Simulation summary

RPBE ΔSCF on r2SCAN+rVV10 geometries predicts that an N atom (bonded to H, C and N, and to Ti of the surface) of intact adsorbed benzotriazole on bare C54-TiSi2(001) (coverage 0.64 per nm²) (remark: its lab check passed, but had no case like this; the thin slab distorts; the surface is metastable, as it has a lower form) has an E_B(N 1s) (E_F = 0, calibrated to one experimental line) of 400.64 eV.